DFT results

Crystal & Symmetry & Case & Functional & Remark & Result \\
\hline
clean Ru(0001) & - & reaction Hf(MeCp)2Me(OMe) → C14H19HfO* + H* (by C-H scission; Hf(MeCp)2Me(OMe) = methoxo(methyl)bis(methylcyclopentadienyl)hafnium) at a full inhibitor layer of bis(dimethylamino)dimethylsilane (bound by SiMe2(NMe2)2 → SiC6H17N2* + ½ H2; 1.9 per nm²), in-plane cell area 1.57 nm², pressure of the gas 10 Pa & transition-state theory on optB88-vdW//r2SCAN+rVV10 & not checked against measurements; the inhibitors move aside, over an unknown barrier; with estimated vibrations & Arrhenius E_a of the reaction from the adsorbed state at 250 °C 1.48 eV; lg(k/s⁻¹) for the reaction starting from the adsorbed state, 250 °C -3.8; log10(k_−1/s⁻¹) for the reverse step at 250 °C 7.0; log10 of the fraction of impinging molecules that react at 250 °C -13.9 \\
zinc-blende ZnSe & - & Ru in an interstitial position (Ruᵢ) & DD-RSH-CAM & a lower state may be missing; this method missed its lab check on levels & full width at half maximum of the emission band at 300 K for hole capture at charge 0 0.37 eV \\
fluorinated rutile SnO2(110), with 9.3 F per nm² & - & ligand transfer F* + SiCl4 → Cl* + SiFCl3, which hands Cl to a top Sn atom (originally bonded to 5 O and 1 F), 1.29 nm² cell & rev-vdW-DF2//r2SCAN+rVV10 & r2SCAN+rVV10 missed its lab check on barriers; sensitive to the slab's thickness & reaction barrier with respect to the adsorbed reactant 1.12 eV; saddle-point energy relative to the separated reactants 0.77 eV; E_a,rev (from the adsorbed products) 1.84 eV; maximum energy climb along the path through desorption, from any state to a later one 1.12 eV \\
quartz (silicon dioxide) & P3₂21 & Ga-for-Si substitution next to a S-for-O substitution (GaSi–SO), charge state +1 & DFT-r2SCAN & such values missed their lab check & initial-state Si 2p core-level binding-energy shift relative to the perfect crystal (single atom 3.2 Å from the defect center, lower value of the 2 inequivalent sites at that distance) 0.36 eV; Si 2p BE shift vs. defect-free bulk in the initial-state approximation (single atom 3.2 Å from the defect centre, higher-valued of 2 environments at this distance) 1.32 eV; initial-state O 1s BE shift vs. pristine bulk (one atom, 3.3 Å from defect center) 0.63 eV; initial-state O 1s BE shift vs. pristine bulk (one atom, 3.4 Å from defect center) 1.27 eV; initial-state Si 2p BE shift vs. pristine bulk (one atom, 3.7 Å from defect center) 1.66 eV; initial-state O 1s core-level binding-energy shift relative to the perfect crystal (single atom 4.0 Å from the defect center, lower value of the 2 inequivalent sites at that distance) 1.10 eV \\
reaction Ti(N(CH3)2)3(Cp)* + H* → Ti(N(CH3)2)2(Cp)* + HN(CH3)2* on Al-terminated γ-TiAl(110) & - & - & rev-vdW-DF2 & this method puts whole depositions too far uphill & ΔE of reaction with adsorbates at infinite separation -1.21 eV \\
Ni–Hg pair (neutral atoms, isolated) & - & unrestricted formalism, lowest electronic state obtained & scalar-relativistic MP2 & less sure, as one determinant describes the pair poorly; unlike r2SCAN's & net number of unpaired spins at a separation of 1.8 Å 2 \\
gas-phase reaction [MgBr2]2 → 2 MgBr2 & - & - & a collision-limit estimate on PBE0-D3(BJ) & not checked against measurements & upper limit of log10 k∞ (k∞ in s⁻¹) at 200 °C -0.9; upper limit of log10 k∞ (k∞ in s⁻¹) at 300 °C 2.2; upper limit of log10 k∞ (k∞ in s⁻¹) at 400 °C 4.4 \\
Te–Cs pair (neutral atoms, isolated) & - & lowest-energy electronic solution found, vs. two non-interacting atoms & scalar-relativistic ωB97M-V & not checked against measurements & energy relative to the separated atoms at R = 0.35 Å 10181.8 eV; energy relative to the separated atoms at R = 0.4 Å 7125.9 eV; energy relative to the separated atoms at R = 0.45 Å 5113.2 eV; energy relative to the separated atoms at R = 0.5 Å 3767.6 eV; energy relative to the separated atoms at R = 0.6 Å 2093.8 eV; energy relative to the separated atoms at R = 0.7 Å 1259.7 eV \\
low-density a-InGaZnO₄ (ρ = 5.53 g/cm³) & - & O atom (bonded to 1 Ga and 3 Zn; 2.65 Å from the defect) at interstitial H (charge -1; as H on metal; nearest metals Zn at 1.8 Å, In at 1.9 Å, Ga at 2.6 Å, Zn at 2.7 Å and Ga at 3.4 Å) & DFT-r2SCAN & not checked against measurements; a learned potential made the glass; usually not the lowest form at this charge; without the cell's charged background, about 0.2 eV higher per unit of positive charge; with the core hole its sign may differ & initial-state O 1s core-level binding energy shift relative to the O average in the defect-free film 0.84 eV; O 1s binding energy shift without final-state effects, relative to the same atom in the absence of the defect -0.33 eV \\
wurtzite AlN doped with 8.33% Cr on the cation sites & - & fully relaxed Al₄₄Cr₄N₄₈ supercell, one special quasi-random structure & DFT (LDA) & not checked against measurements & a 3.102 Å; c-axis lattice constant 4.937 Å \\
the reaction NO* → N* + O* on Si-terminated CoSi2(111) & - & - & r2SCAN+rVV10//rev-vdW-DF2 & the same calculation in rev-vdW-DF2 missed its lab check & activation energy (E_a) relative to the adsorbed reactant state 0.45 eV \\
CHC adsorbed on Si-terminated tetragonal MoSi₂(112) & - & 1.24 nm² surface supercell & rev-vdW-DF2 & the surface itself rearranges & surface work function at 9.7 adsorbates/nm² 3.77 eV; average Bader charge per adsorbate at a coverage of 9.7 nm⁻² -2.28 e; surface work function at 12.1 adsorbates/nm² 3.55 eV; average Bader charge per adsorbate at a coverage of 12.1 nm⁻² -1.72 e \\
8-cation-layer unsupported (100) slab of anatase TiO₂ (space group I41/amd) & - & 2×1 slab, coverage of 4 H₂O per 72 Å² on each face & PBEsol on r2SCAN+rVV10 geometries & the same calculation in r2SCAN+rVV10 missed its lab check & surface energy (mean of both faces, relative to the crystal and free H2O at 0 K) -0.14 J/m²; integral adsorption energy per H₂O, starting from the uncovered film (negative for exothermic uptake) -0.933 eV \\
polar orthorhombic (Pca21) Hf0.5Zr0.5O2 with Ti on 6.25% of the cation sites & - & (001) film at 0% biaxial strain, one quasi-random Hf15Zr15Ti2O64 cell, uniform polarization reversal through the tetragonal structure & DFT (LDA) & not checked against measurements & energy barrier to polarisation reversal, ΔE_b 60.4 meV per formula unit; energy offset of the reversed-polarization state from the starting state, without dopant migration 2.2 meV per formula unit; spontaneous polarisation along c, taken as half the switched charge 57.3 μC cm⁻² \\
TiSi₂(001) (Strukturbericht C54, clean surface) & - & C atom (in C4F3; bonded to F and C, and to Si of the surface) of reacted hexafluorobutadiene (split into C4F3 (on Si and Ti) and 3 × F (on Ti)), adsorbate coverage of 0.64 per nm² & RPBE ΔSCF on r2SCAN+rVV10 geometries & its lab check passed, but had no case like this; the thin slab distorts; the surface is metastable, as it has a lower form; other products may be lower & binding energy of the C 1s photoemission line (zero at the Fermi level, calibrated using one measured line) 285.06 eV \\
reaction [In(H₂O)₆]³⁺ + C₄H₂O₄²⁻ ⇌ [In(C₄H₃O₄)(OH)(H₂O)₄]⁺ + H₂O in aqueous solution & - & ligand, in any protonation state: maleate & r2SCAN-D4/SMD//B3LYP-D4 with no outer waters & the same calculation in ωB97M-V/SMD missed its lab check; the method's mean absolute error on like measurements is 8.8 log units & log10 of the stability constant at 25 °C 18.3 \\